| formula | space group | theory | result |
|---|---|---|---|
| BiCa12P2Sb3O3 | Fmm2, no. 42 | PBEsol | average nearest-neighbor distance around P (CN = 9) 3.110 Å |
| Ni2Fe6AsP3 | Pm, no. 6 | PBEsol | average nearest-neighbor distance around P (CN = 9) 2.317 Å; average nearest-neighbor distance around As (CN = 9) 2.405 Å |